First-principles data

phosphorus substituting for aluminum at the Σ5 (310)[001] symmetric tilt grain boundary in θ-CuAl2, most compressed Al substitutional site, solute coverage 1/0.91 nm⁻² | r2SCAN (remark: not checked against measurements) | bulk-to-segregation-site energy difference for the solute, substitutional in bulk CuAl2 as reference (negative = exothermic segregation): -0.03 eV